unpassivated Si(100) reconstructed into asymmetric dimers with p(2×2) periodicity, band of the antisymmetric Si-C stretch of CH3 bonded to Si (mixed with the rock of CH3 bonded to Si; one mode per cell) at the reacting site after the step SiMe3(NMe2) → SiMe3* + NMe2*, 1.2 nm² cell by DFT (PBEsol) (remark: not checked against measurements; the product may have lower forms; rough, from few k-points) => in-plane IR intensity per cell (x + y) 22 km/mol
amorphous SiO2 with 4.1 OH per nm², band of the O-H stretch of hydrogen-bonded OH bonded to Si (the lower in wavenumber of 2 such; one mode per cell) at the reacting site before the step O-H* + O-SiH3* → (O)2SiH2* + H2 (earlier: SiH3(NiPr2) binds at O-H and loses NiPr2 as HNiPr2), 1.5 nm² cell by r2SCAN+rVV10 (remark: not checked against measurements; one small patch, and a learned potential made the glass) => IR intensity per cell with the field normal to the surface 0.0 km/mol